Calculated properties

Sc2GeTe4 in C2/m was studied in r2SCAN+rVV10, where its elastic constant C46 equals 2.1 GPa.
Within DFT (r2SCAN), Ge1 La1 Ni1 in I41md is found to have an elastic constant C11 of 140 GPa, an elastic constant C12 of 64.6 GPa, an elastic constant C13 of 71.2 GPa, an elastic constant C33 of 151 GPa, an elastic constant C44 of 28.8 GPa and an elastic constant C66 of 37.8 GPa.